amorphous Hf47Al33Si20 oxide by r²SCAN (remark: a learned potential made the glass) -> zero-frequency dielectric constant 11.925
non-crystalline O0.6667Ge0.3333, N_O, averaged over sites by HSE (remark: this method missed its lab check; a learned potential made the glass; often inside a band) -> vertical charge transition level above the VBM, charge 0 to +1 -0.13 eV, EC − Et, vertical transition 0 → +1 5.39 eV